Computed values

LaCrGe3 [P63/mmc], -3% biaxial strain in the (0001) plane, other dimensions held by PBEsol -> mean distance to the nearest neighbour 2.536 Å, shortest distance from Cr to its first shell of neighbours 2.424 Å, longest distance from Cr to its first shell of neighbours 2.424 Å
ordered Sn₀.₂₅Si₀.₇₅ [No. 156], cell parameters taken from GeSi₃ by LDA -> mean distance to the nearest neighbour 2.314 Å, mean distance from the Sn site to its 4 nearest neighbours 2.437 Å
Ba₂RuVO₆ [No. 123], +2% axial strain along [110] at fixed cross-section by PBE -> mean distance to the nearest neighbour 2.149 Å, shortest distance from V to its first shell of neighbours 1.874 Å, longest distance from V to its first shell of neighbours 2.040 Å
Mg₂Zn₅O₇ [No. 160], +1% (101̄0) biaxial strain, out-of-plane dimension fixed by r2SCAN -> mean distance to the nearest neighbour 1.984 Å, shortest distance from Mg to its first shell of neighbours 1.974 Å, longest distance from Mg to its first shell of neighbours 1.990 Å
HfZrTi2Cr8 [P3m1], on the lattice of HfZrTi2W8 by PBE (remark: doubtful) -> mean distance to the nearest neighbour 2.759 Å, mean distance from the Cr site to its first shell of neighbours 2.870 Å
ordered PtPdGe₀.₅Si₁.₅ [No. 6], [100]–[010] shear strain: +4.5% by r2SCAN -> mean distance to the nearest neighbour 2.434 Å, shortest distance from Pd to its first shell of neighbours 2.430 Å, longest distance from Pd to its first shell of neighbours 3.003 Å
FePtB₂ [No. 26], cell parameters taken from FeNiB₂ by PBEsol -> mean distance to the nearest neighbour 1.900 Å, mean distance from the Pt site to its 7 nearest neighbours 2.133 Å
ordered In₀.₂Ga₀.₈P [No. 119], cell parameters taken from InGa₄As₅ by PBEsol -> mean distance to the nearest neighbour 2.475 Å, mean distance from the P site to its 4 nearest neighbours 2.491 Å
GaF₃ [No. 167], cell parameters taken from AlF₃ by PBEsol -> mean distance to the nearest neighbour 1.910 Å, mean distance from the Ga site to its 6 nearest neighbours 1.910 Å
PdGe [No. 186], cell parameters taken from PbGe by PBEsol -> mean distance to the nearest neighbour 2.724 Å, mean distance from the Pd site to its 4 nearest neighbours 2.735 Å
ordered Sc₀.₂₅Al₀.₇₅N [No. 8], cell parameters taken from GaAl₃N₄ by r2SCAN -> mean distance to the nearest neighbour 1.871 Å, mean distance from the Sc site to its 4 nearest neighbours 2.005 Å
Cr2AlNbSe6 [R3], +1.5% biaxial strain in the (0001) plane, other dimensions held by PBEsol -> mean distance to the nearest neighbour 2.515 Å, shortest distance from Se to its first shell of neighbours 2.497 Å, longest distance from Se to its first shell of neighbours 2.653 Å
Sc₂O₃ [No. 206], cell parameters taken from In₂O₃ by PBE -> mean distance to the nearest neighbour 2.198 Å, mean distance from the Sc site to its 6 nearest neighbours 2.212 Å
Ti2WMoC4 [C2/m], +3% biaxial strain in the (001) plane, other dimensions held by r2SCAN -> mean distance to the nearest neighbour 2.180 Å, shortest distance from Ti to its first shell of neighbours 2.173 Å, longest distance from Ti to its first shell of neighbours 2.230 Å
AgLiNb2O6 [R3], on the lattice of NaLiNb2O6 by PBE -> mean distance to the nearest neighbour 1.964 Å, mean distance from the Ag site to its 6 nearest neighbours 2.525 Å
Ag₂AuIn [No. 225], cell parameters taken from Pd₂AuIn by PBE -> mean distance to the nearest neighbour 2.816 Å, mean distance from the Ag site to its 8 nearest neighbours 2.816 Å
Ag₄CuNiSn₂ [No. 6], -3.6% (010) biaxial strain, out-of-plane dimension fixed by PBEsol -> mean distance to the nearest neighbour 2.710 Å, shortest distance from Sn to its first shell of neighbours 2.690 Å, longest distance from Sn to its first shell of neighbours 2.892 Å
Ta2Si [I4/mcm], +2% biaxial strain in the (100) plane, other dimensions held by LDA -> mean distance to the nearest neighbour 2.606 Å, shortest distance from Si to its first shell of neighbours 2.554 Å, longest distance from Si to its first shell of neighbours 2.635 Å
CaF2-type CoSi₂, +2.4% axial strain along [111] at fixed cross-section by PBEsol -> mean distance to the nearest neighbour 2.314 Å, shortest distance from Co to its first shell of neighbours 2.314 Å, longest distance from Co to its first shell of neighbours 2.335 Å
ordered W₀.₅Mo₀.₅Se₂ [No. 51], +3% (100) biaxial strain, out-of-plane dimension fixed by PBE+D3(BJ) -> mean distance to the nearest neighbour 2.551 Å, shortest distance from W to its first shell of neighbours 2.548 Å, longest distance from W to its first shell of neighbours 2.555 Å
Ga3AlN4 [Cmmm], on the lattice of Sc3AlN4 by PBE -> mean distance to the nearest neighbour 2.158 Å, mean distance from the Ga site to its 6 nearest neighbours 2.228 Å
Mg6AuSb [Amm2], on the lattice of Mg6CuSb by r2SCAN -> mean distance to the nearest neighbour 2.842 Å, mean distance from the Au site to its 8 nearest neighbours 2.880 Å
TiMoS₂Se₂, two-dimensional crystal by PBE -> mean distance to the nearest neighbour 2.466 Å, height between the outermost atoms 3.359 Å, lattice constant a 3.353 Å, lattice constant b 5.791 Å, mean distance from the Mo site to its 6 nearest neighbours 2.519 Å
TiGeN₂O [No. 8], [001]–[010] shear strain: +3% by r2SCAN -> mean distance to the nearest neighbour 1.802 Å, shortest distance from O to its first shell of neighbours 1.759 Å, longest distance from O to its first shell of neighbours 1.820 Å